First-principles data

| Compound | System | Method | Remark | net atomic charge on the attacked B (Bader) [e] | AIM charge on the departing nitrogen atom [e] |
|---|---|---|---|---|---|
| amorphous SiBCN (hydrogen content 8 at.%, cell composition Si28B24N54C8H10) | reaction B-N + CH3OH → B-OCH3 + H-N of one molecule with one B-N bond, at one 1.51 Å bond picked as typical, with the attacked B bonded to 2 N and 1 C, and the leaving N to 1 B and 2 Si at angles of 124° and 140° to the bond, before the molecule comes | r2SCAN+rVV10 | the glass is a bond-switching model | 2.16 | -2.26 |